Simulation summary

At the PBEsol level, a (100)-oriented surface of orthorhombic Rh$_2$Si [Pnma] (10.7 Å thick layer) shows a density of states within about 0.2 eV of the Fermi level of 0.807 states/eV per atom.
According to HSE06, orthorhombic Y$_6$CoCu$_5$ [Immm] (remark: doubtful: it includes the strain energy of another functional's geometry) has a formation energy of -0.2 eV per atom.
According to HSE06, orthorhombic CPb$_3$ [Pmmn] has a theoretical band gap of 0.0 eV.
According to GW (G0W0@r²SCAN), B1 lanthanum mononitride has a theoretical band gap of 0.3 eV.
According to r2SCAN, monoclinic Zr$_3$CoBi [P2$_1$/m] has a shortest distance between two atoms of 2.355 Å.
According to r2SCAN, substitutional I on the Te site ($\mathrm{I_{Te}}$) in stannite Cu$_2$ZnSiTe$_4$ (substituted fraction x = 1/16) has a theoretical gap between filled and empty levels of 0.000 eV.
At the r2SCAN level, a neutral Ru-site vacancy ($\mathrm{V_{Ru}}$) in hexagonal Sr$_2$RuGa$_3$ [P6$_3$/mmc] (36-atom host supercell) shows a density of states within about 0.4 eV of the Fermi level of 0.588 states/eV per atom.
According to r2SCAN, a (100)-oriented surface of tetragonal LaAgCuGe$_2$ [I-4m2] (4.3 Å thick layer) has a work function of 3.8 eV.
According to PBEsol, a (111)-oriented surface of cubic Ni$_3$Sb [Pm-3m] (8.5 Å thick layer) has a work function of 4.7 eV.
At the r2SCAN level, substitutional Au on the Pd site ($\mathrm{Au_{Pd}}$) (site 3 of 4) in tetragonal CaMg$_2$Pd$_9$ [P4/mmm] (substituted fraction x = 1/18) shows a lattice constant a of 4.017 Å, a lattice constant c of 11.88 Å, a mean distance from the doped site to its 12 nearest neighbours of 2.805 Å and a change in volume per atom of 0.707 %.
At the r²SCAN+D3(BJ) level, a sheet of TaWS2Se2 [Cm] (3 layers) shows a density of states within about 0.2 eV of the Fermi level of 0.429 states/eV per atom.
According to MVS, orthorhombic La$_5$In$_3$O [Fmmm] (remark: doubtful: the average over energy may be far from the value at the Fermi level itself, and can even change the other way) has a density of states within about 0.4 eV of the Fermi level of 0.707 states/eV per atom.